First-principles data

At the PBE0@PBE level, LiRbSe (P4/nmm, no. 129) shows a calculated E_gap of 4.1 eV.
According to DFT-r2SCAN, Li2TlAsS4 (I-42m) (+0.5% biaxial strain in the (100) plane) (remark: doubtful) has a hole effective mass (harmonic mean over directions) of 0.740 m_e.
At the DFT-r2SCAN level, Ga2Hg2Y (I4/mmm, no. 139) (on the lattice of YZn2Ga2) shows an average distance from each atom to its closest neighbor of 2.626 Å and an avg. NN distance at the Hg site (5 neighbors) of 2.500 Å.
At the DFT-PBEsol level, WTiO4 (I41md) shows a cell volume per atom of 11 Å³/atom.
According to AM05, CaPdSi (P21/c) has a calculated E_gap of 0.0 eV.
At the AM05 level, Al7Mo6 (R-3m, no. 166) shows a density of states within about 0.4 eV of the Fermi energy of 0.572 states/eV per atom.
According to rVV10, C34H44 (P-1, no. 2) (at 1.5 GPa) (remark: doubtful: the cell isn't fully relaxed) has a hole effective mass (harmonic mean over directions) of 5.855 m_e.
According to DFT-PBEsol, SnSc5S4 (I4/m, no. 87) (on the lattice of Sc5SnSe4) has a density of states within about 0.2 eV of the Fermi energy of 0.516 states/eV per atom.